First-principles data

* 3C-SiC, Mn at the Si position (Mn_Si), global-minimum configuration found for each charge state: r²SCAN (remark: not checked against measurements) relaxation volume ΔV_rel of the 0 charge state 2.6 Å3, biaxial strain coefficient of the defect formation energy ((001) plane, tensile positive), lowest value over all orientations, charge state 0 -86 meV/%, max. slope of formation energy vs. (001) biaxial tensile strain across orientational variants of the defect, charge 0 24 meV/%, strain derivative of the defect formation energy for uniaxial stress along [110] (tensile strain positive), charge state 0, minimum over defect orientations -46 meV/%, dE_f/dε for uniaxial stress ∥ [110] (ε > 0 in tension, q = 0, max. over orientations) 13 meV/%
* monoclinic HfO2 (P21/c), N on O's site, on the O site with 3 Hf neighbours at a mean 2.08 Å, net spin 0 μB at charge +3 and 1 μB at charge +2, in a metastable form at charge +2: r²SCAN + one-dimensional multiphonon theory with HSE06 coupling (remark: one charge is never the lowest (negative U); a lower electronic state was found; the carrier changes its orbital on the way; one vibration describes it poorly; from an extrapolated curve; near or past the s-wave limit, so it only shows fast capture; such values missed their lab check badly, and real capture can be far faster) σ_n(T = 300 K) for direct multiphonon capture of an electron at a defect of charge +3 6.1e-13 cm²
* an isolated pair of neutral Rh and Pd atoms, lowest electronic state found, relative to the separate atoms: scalar-relativistic r²SCAN (remark: not checked against measurements) E_int at R = 1.4 Å 30.17 eV, E_int at R = 1.5 Å 18.11 eV, E_int at R = 1.6 Å 10.40 eV, E_int at R = 1.8 Å 2.251 eV, E_int at R = 2 Å -0.764 eV, E_int at R = 2.2 Å -1.608 eV
* SiBCN glass (H atomic fraction 8%, model stoichiometry Si28B24N54C8H10), one CO2 molecule, at one cell's bottleneck, in a ring of 5 Si, 4 B, 1 C and 8 N atoms, centred 1.32 Å from the nearest atom of the undisturbed glass, closest contact O to H 2.04 Å, at the transition state: r²SCAN+rVV10 (remark: the glass is a bond-switching model; for the intact gas, which may also react with the glass) largest harmonic wavenumber of the guest species with the host immobilized 2390 cm⁻¹, rigid-host harmonic frequency ω of guest mode 2 (in descending order of frequency) 1340 cm⁻¹, guest harm. vib. freq. (3rd highest, glass fixed) 610 cm⁻¹, 4th highest harmonic frequency of the guest (host atoms fixed) 550 cm⁻¹, 5th highest harmonic frequency of the guest (host atoms fixed) 250 cm⁻¹, 6th highest harmonic frequency of the guest (host atoms fixed) 230 cm⁻¹
* pair of neutral Ne and S atoms in vacuum, CM-frame energies, classical scattering off the repulsive wall of the lowest electronic state found: scalar-relativistic ωB97M-V (remark: not checked against measurements) transport cross section at 100 eV 2.22 Å², transport cross section at 300 eV 1.29 Å², transport cross section at 1000 eV 0.575 Å², transport cross section at 3000 eV 0.228 Å²
* diamond cubic Si, In-vacancy complex (In_Si–V_Si), total magnetic moment 2 μB for q = -1 and 1 μB for q = -2: HSE06 + one-dimensional multiphonon theory (remark: it has rearranged away from the named sites; the spin is unsure; such values missed their lab check badly, and real capture can be far faster) σ_n(T = 300 K) for direct multiphonon capture of an electron at a defect of charge -1 1.5e-17 cm², σ_n(T = 150 K) for direct multiphonon capture of an electron at a defect of charge -1 7.4e-18 cm², σ_n(T = 450 K) for direct multiphonon capture of an electron at a defect of charge -1 1.8e-17 cm², direct multiphonon electron capture coefficient at 300 K for the defect in charge state -1 3.1e-10 cm³/s, E_σ for electron capture near 300 K, initial charge state q = -1 0.02 eV
* TaN (P-6m2), O randomly substituted for N, defect-to-lattice-site ratio 2.9:100, corresponding to 6% of the nitrogen positions: r²SCAN on PBEsol geometries approx. Ta share of PDOS(E_F) 100 %, approx. N share of PDOS(E_F) 0.0 %, approx. O share of PDOS(E_F) 0.0 %
* W(110) (clean surface), C atom (bonded to 3 H and O) of intact adsorbed SiMe3(OMe), coverage = 0.88/nm2: r²SCAN ΔSCF on r²SCAN+rVV10 geometries (remark: its lab check passed, but had no case like this) C 1s core-electron binding energy (CEBE) from E_F on a scale anchored to one measured line 286.42 eV
* gas-phase oxidative addition Ru(dmbd)(CO)2 + H2 → RuH2(dmbd)(CO)2, dmbd: 2,3-dimethylbutadiene: ωB97X-D3(BJ) (remark: a species has a lower, rearranged form; the path may end in a higher isomer of the product) distance between the formerly bonded H atoms in the product 3.20 Å, Mayer bond order between the formerly bonded H atoms in the product 0.00, Ru-H distance (shorter new bond in the product) 1.63 Å, Ru-H Mayer bond order (shorter new bond in the product) 0.75, Ru-H distance (longer new bond in the product) 1.65 Å, Ru-H Mayer bond order (longer new bond in the product) 0.76
* single C-for-Nb substitution 4.1 Å under the terminating Si plane of NbSi2(10-12), carbon relaxes away from the ideal site: RPBE on rescaled rev-vdW-DF2 geometries (remark: the same calculation in rev-vdW-DF2 missed its lab check on pure metals) energy cost of replacing one niobium atom by carbon, relative to gaseous CH4 less 2 H2 and to solid niobium 7.17 eV
* 1L MoS2 covered by amorphous HfO2, Hf atom (bonded to 7 O at 2.01 to 2.28 Å and 1 H at 2.27 Å; bonded to the added H; 5.7 Å into the amorphous HfO2 from the interface) at interstitial H (charge +1; 3.7 Å into the amorphous HfO2 from the interface) in a stack: PBEsol ΔSCF on HSE06+D3(BJ) geometries (remark: atoms' shifts narrowly missed their lab check; one small model of the interface; the frozen core made Hf's shifts 21% too large in test molecules) Hf 4f binding energy shift relative to the average inside the defect-free amorphous HfO2 0.36 eV, initial-state component of the Hf 4f binding-energy shift, referenced to the average peak position inside the pristine a-HfO2 0.39 eV, screening contribution to the Hf 4f binding-energy shift with respect to the average inside the a-HfO2 without the defect -0.03 eV
* β-Si3N4, C interstitial (C_i), charge -1, spin 1/2, about Cs symmetry, nucleus: Si with 4 N at 1.73 to 1.74 Å, 4.8 Å from the atom with the most spin, mean of 2 alike: DD-PBE0 on HSE06 geometries (remark: the isotropic part lacks core polarization) ²⁹Si isotropic hyperfine coupling constant -2.73 MHz, anisotropic ²⁹Si hyperfine constant b (A∥ = a + 2b) -0.26 MHz
* surface obtained from clean α-MoO3(010) by exchanging 1.5 O/nm² for 2 F apiece, reaction O(surface) + 2 HF(g) → 2 F(surface) + H2O(g), surface unit cell of 1.29 nm²: (RPA+rSE)@PBEsol//r²SCAN+rVV10 (remark: not checked against measurements; rSE may overbind here; the slab may be too thin) cumulative average reaction energy up to this coverage, starting from zero -0.41 eV
* amorphous gallium-zinc oxide (5:1 Ga:Zn), O atom (bonded to 4 Ga; 3.92 Å from the defect) at interstitial H (charge -1; as H on metal; nearest metals Ga at 1.7 Å, Ga at 2.0 Å, Ga at 2.5 Å, Zn at 2.9 Å and Ga at 3.1 Å): r²SCAN (remark: not checked against measurements; a learned potential made the glass; usually not the lowest form at this charge; without the cell's charged background, about 0.2 eV higher per unit of positive charge; with the core hole its sign may differ) O 1s BE shift (initial state only) vs. mean O BE of the defect-free film -0.27 eV, defect-induced initial-state shift in the O 1s binding energy of the same atom -0.14 eV
* Zr(NEtMe)4 adsorbed on bare Pt(111), molecular adsorption, coverage 0.60 nm⁻²: vdW-DF2 (remark: the same calculation in r2SCAN+rVV10 missed its lab check) adsorption energy E_ads (negative = exothermic) -2.49 eV
* a free-standing (011) film of 8 cation layers cut from monoclinic (P21/c) ZrO2, with 1 × (O added as a peroxide) on each face per 38 Å² cell: LDA on r²SCAN+rVV10 geometries (remark: not checked against measurements) surface energy (mean of both faces, relative to the crystal and free O2 at 0 K) 1.60 J/m^2, E_form from bulk monoclinic P21/c and free molecular O2 at 0 K 474.9 meV per cation, energy of the peroxide-bearing film minus that of the bare film and the O2 consumed, per added O -0.200 eV, absolute vacuum-level difference between the two surfaces 0.01 eV